{"formula": "amorphous InGaZnO4 quenched at 3 K/ps", "case": "O atom (bonded to 1 In, 1 Ga and 2 Zn at 1.88 to 2.27 Å), pristine, quenched model 7", "xc": "HSE06 on r²SCAN geometries", "remark": "such values missed their lab check; a learned potential made the glass", "quadrupole coupling C_Q of ¹⁷O [MHz]": -3.06}